Simulation summary

formula & space group & case & theory & result \\
\hline
YCo2Si2 & I4/mmm & - & DFT-r2SCAN & E$_{f}$ -0.76 eV atom⁻¹ \\
ZnCoSe$_{2}$ & P-4m2 & temperature: 300 & Boltzmann equation in the hybrid HSE06 & average phonon broadening relative to mode frequency at 300 K from the BTE with the HSE06 hybrid functional 0.66 %; coherence fraction κ$_{C}$/κ$_{L}$ at 300 K (HSE06, BTE) 0.23 % \\
AgCuO$_{2}$ & C2/m & - & DFT-r2SCAN & E$_{f}$ -0.48 eV atom⁻¹ \\
BeAl$_{2}$Ta$_{2}$O$_{9}$ & R-3c & - & DFT-r2SCAN & rigidity modulus 153 GPa; Young's modulus (Y) 383 GPa \\
Bi$_{2}$Sn$_{2}$Te$_{2}$S$_{3}$ & P-3m1 & - & DFT-r2SCAN & r2SCAN λ$_{ep}$ at a hole doping of 0.1 h⁺/atom 1.71; r2SCAN logarithmically averaged phonon energy ħω_log at a doping of 0.1 holes per atom 10.7 meV; r2SCAN superconducting transition temperature from anisotropic theory with 0.1 holes per atom 18.9 K; SC transition temperature (r2SCAN, hole-doped, 0.1 h⁺/atom) 18.2 K \\
CuAuWTe$_{4}$ & P-42c & temperature: 600, bands: hse06, carriers: holes, doping: 19 & r2SCAN's bands fitted to HSE06's (with spin-orbit coupling) & E$_{g}$ of the adopted band structure in HSE06 with spin-orbit interaction 0.70 eV \\
ThVN$_{3}$ & C2/c & (22-1) face & DFT-r2SCAN & E$_{surf}$ 1.16 J/m² \\
lead(IV) sulfide & C2/c & (20-3) face & r2SCAN+rVV10 & E$_{surf}$ 0.41 J/m² \\